Simulation summary

- HfZrO4 (space group Pc), C on O's site next to W on Hf's site, polar orthorhombic phase, Hf and Zr in alternate (001) planes, charge -1, at a 3-fold site of O, C1 symmetry, local vibrational mode: the only one, mainly a stretch of W-C: RPBE at r2SCAN's lattice (remark: its lab check passed, but had no case like this) harmonic wavenumber ν̃ 1002 cm⁻¹
- a single In adatom at a close-packed step of Ir(100): transition-state theory on RPBE with r2SCAN+rVV10's prefactor (remark: the same calculation in r2SCAN+rVV10 missed its lab check on barriers) per-path rate constant for adatom hopping on the terrace at 25 °C 210000 s⁻¹, per-path rate constant for adatom hopping on the terrace at 100 °C 6e+06 s⁻¹, per-path rate constant for adatom hopping on the terrace at 250 °C 2.8e+08 s⁻¹, per-path rate constant for adatom hopping on the terrace at 400 °C 2.3e+09 s⁻¹
- fluorinated anatase TiO₂ (001) with terminal F at 4.7 atoms per nm², etch step HBr(g) → Br (on 1 Ti) + H (on 1 O), with the surface's Ti-F formed (HBr splitting its H-Br bond, starting over Ti and O), 1.28 nm^2 surface supercell: HSE06-D3(BJ)//r2SCAN+rVV10 (remark: not checked against measurements) reactant adsorption energy before reaction (negative means binding) -0.37 eV, product energy with respect to the separated reactants -0.75 eV
- AlH3(N(CH3)3) adsorbed on Al-terminated Al3Ti(110) precovered with 3.6 CH3CH(CH3)O per nm², cell cross-section 1.4 nm^2: r2SCAN+rVV10//rev-vdW-DF2 (remark: the same calculation in rev-vdW-DF2 missed its lab check on clean surfaces; the layer rearranges into a higher form than its reference, and a lower one may exist) adsorption energy ΔE_ads (exothermic negative) -1.01 eV, adsorption energy difference from the bare surface (positive if weaker) 0.66 eV